crystal; symmetry; system; theory; remark; enthalpy of formation [eV/atom]; experiment
InGaAlSb₃; Cm; Cm chemical order, 57% hetero-pairs; DFT-r2SCAN; -; -0.23; -
layered hexagonal AlN; -; P63/mmc before relaxation; AM05; -; -1.41; AlN (hexagonal, P63mc): formation enthalpy = -318 kJ/mol (298 K)
NaLiB2H8; Amm2; -; DFT-PBE; doubtful: it includes the strain energy of another functional's geometry; -0.32; -
NiAs; Cmc21; -; DFT-r2SCAN; doubtful: it includes the strain energy of another functional's geometry; -0.31; NiAs (hexagonal, P63/mmc): formation enthalpy = -72 kJ/mol, or -0.373 eV/atom (298 K)
Ca3VO4; Pm-3m; -; DFT-PBEsol; -; -2.62; -
PbHgTe2; R-3m; -; LAK; doubtful: it includes the strain energy of another functional's geometry; -0.08; -
Cs3CoZn2F9; P63/mmc; -; PBE+U; -; -2.73; -
TaNbO₅; Cm; -; DFT-PBE; -; -2.76; -
Ni2Cu9As3; Amm2; -; DFT-PBE; -; 0.01; -
Tl₂AuCuO₂; C2/m; -; DFT-PBEsol; -; -0.37; -
ScSbSe₂Te; R3m; -; r²SCAN+rVV10; doubtful: it includes the strain energy of another functional's geometry; -0.96; -
HfWO4; Pc; -; DFT-PBE; -; -2.54; -